DFT (PBEsol) predicts that the (100) surface of Y2AlSi2 [Immm] (4.1 Å film) has a work function of 3.61 eV.